{"formula": "Ir(111), with a quarter layer of O in fcc hollows (2×2)", "case": "band of the umbrella of CH3 bonded to Pt (the lower in wavenumber of 2 such; 2 modes per cell) at the reacting site after the step Pt(MeCp)Me3 → C9H15Pt* + H* (Pt(MeCp)Me3 dissociates at a C-H bond of the ring's methyl), 1.0 nm² cell", "xc": "PBEsol", "remark": "not checked against measurements; the product may have lower forms", "infrared intensity per cell for polarization perpendicular to the surface [km/mol]": 1.5}